DFT results

compound  symmetry  theory  remark  energy of formation [eV per atom]
Mg2Zn2OF6  Pmmn  PBEsol  -  -2.7
HfWGe2Si2  C2  PET-OMat-S (machine-learned potential)  -  -0.2
AsScSeTe2  R3m  LDA  -  -0.8
Mo2S3Se  P-6m2  MACE-MPA-0+D3(BJ) (machine-learned potential)  -  -0.9
Ga2HgSn  Cm  PBEsol  -  0.0
GaBNSb  P3m1  PET-OMat-S (machine-learned potential)  doubtful: it includes the strain energy of another functional's geometry  0.0
BiAlPAs  Cc  PBEsol  -  -0.1
TaPtSe4  C2/c  PBE+D3(BJ)  -  -0.5